Computed values

Task: estimate the r2SCAN result for a substitutional Au impurity at the Ir site in IrSi (iridium silicide) in Pnma, orthorhombic (rich limits set by the pure elements or spontaneous vacancies, ignoring other compounds) (remark: not checked against measurements).
Answer: Au impurity formation energy in the Ir-rich limit, referenced to bulk Au 1.13 eV and Au impurity formation energy in the Si-rich limit, referenced to bulk Au -0.33 eV

Q: What does ωB97X-D3(BJ) give for an intermediate of the gas-phase oxidative addition Ru(chd)(CO)2 + PH3 → RuH(PH2)(chd)(CO)2 (singlet, with both the old and the new bonds; chd: 1,3-cyclohexadiene)?
A: The scissile P–H bond distance is 1.57 Å, the P–H Mayer BO (bond cleaved in the reaction) is 0.62, the separation of the ruthenium and phosphorus atoms between which the reaction forms a bond is 2.53 Å, the Mayer bond order of the Ru–P bond formed in the reaction is 0.51, the separation of the ruthenium and hydrogen atoms between which the reaction forms a bond is 1.76 Å and the Mayer bond order of the Ru–H bond formed in the reaction is 0.32.

Q: What does HSE06 give for a substitutional Mn impurity at the Mg site in B1 MgO (charge +1, spin 2, about D4h symmetry, nucleus: Mg with 6 O at 2.07 to 2.11 Å, 4.24 Å from the atom with the most spin, mean of 2 alike)?
A: The ²⁵Mg quadrupolar coupling constant CQ is -1.81 MHz, the quadrupolar asymmetry parameter ηQ is 0.00, the net unpaired spin inside the atomic Voronoi polyhedron is 0.005 electrons, the atomic s spin population ρs (PAW sphere) is 0.001 electrons, the site-projected net spin of p character (PAW sphere) is 0.001 electrons and the d-orbital spin population in the atom's PAW sphere is 0.001 electrons.

Task: estimate the HSE06 result for interstitial oxygen near the 4H-SiC(0001)/Al2O3 interface (5.0 Å into the 4H-SiC from interface 2, the C face, (000-1), of 4H-SiC against Al2O3, bonded to 1 C + 2 Si at charge +2, bonded to 3 Si at charge -2) (remark: one site in one model; this method missed its lab check).
Answer: Fermi level above the 4H-SiC VBM at which charge states +1 and 0 have equal formation energy 0.13 eV, +1/0 defect level measured down from the conduction-band bottom of 4H-SiC 3.01 eV, thermodynamic charge-state transition energy (+1/0) measured from the valence band top of amorphous Al2O3 2.68 eV and energy from the +1/0 transition level up to the amorphous Al2O3 CBM 2.76 eV

Task: estimate the r2SCAN result for the Mn-H pair (Mn on Mo's site and interstitial H) in Mo in Im-3m (108-site supercell, 3.62 Å apart, sharing 1 host neighbour, H beside 4 Mo).
Answer: relaxation volume change ΔV_rel on pairing 0.1 Å³, max. displacement of a matrix atom 0.09 Å, QTAIM atomic charge q(Mn) 0.27 e, minimum Mn-Mo distance 2.73 Å, off-center displacement of Mn 0.02 Å and QTAIM atomic charge q(H) -0.53 e

Q: What does RPBE//rev-vdW-DF2 give for the reaction AlH3(N(CH3)3)* → AlH3* + N(CH3)3* on Al-terminated θ-CuAl2(001) precovered with 0.5 iPr-amd per nm² (1.83 nm² cell, iPr-amd: N,N'-diisopropylacetamidinate) (remark: only an estimate, as no saddle converged; the clean surface's cell may differ in width)?
A: The transition-state energy relative to that on the clean surface, both referenced to the gas phase is 0.23 eV.

Q: What does LAK with a full core hole on r2SCAN geometries give for an O atom (neighbours Ga at 1.88 Å (which has 5 O), In at 2.01 Å (5 O), In at 2.09 Å (6 O)) in amorphous phase of InGaZnO4 (270 K/ps quench) (defect-free, quenched sample 8, rearranged to a lower form, 1 eV broadening, energy scale calibrated to ZnO's measured peak) (remark: not checked against measurements; a learned potential made the glass)?
A: The O K-edge XANES peak height (absolute cross section, peak 1 of 4) is 0.57 Mb, the cross section at the 2nd of 4 maxima in the O K-edge NEXAFS is 0.78 Mb, the O K-edge XANES peak cross-section (peak 3 of 4) is 0.74 Mb and the oxygen K-edge X-ray absorption cross section at peak 4 of 4 is 0.43 Mb.

Task: estimate the PBEsol ΔSCF on HSE06 geometries result for a Si atom (bonded to 4 Si at 2.37 to 2.43 Å; 2.9 Å from the defect's centre; 2.1 Å into the Si from the interface) at interstitial H (charge -1; 1.0 Å into the Si from the interface) in a stack of Si4O5N2/Si(001) (remark: atoms' shifts narrowly missed their lab check; one small model of the interface; a bond of the stack has broken; the frozen core made Si's shifts 12% too large in test molecules).
Answer: Si 2p binding energy minus its mean over interior atoms of the silicon without the defect -0.37 eV, Si 2p core-level shift in the initial-state approximation, relative to the average for atoms inside the silicon in the absence of the defect -0.36 eV and final-state contribution to the Si 2p core-level shift relative to the mean line inside defect-free Si -0.01 eV